First-principles data

cubic Zn₄SeS₃ (P4̄3m) / r2SCAN / band edge's slope at 300 K (valence edge at a fixed lattice) 0.15 meV/K / band edge's zero point shift (valence edge at a fixed lattice) 48 meV / band edge's shift at 300 K (valence edge at a fixed lattice) 76 meV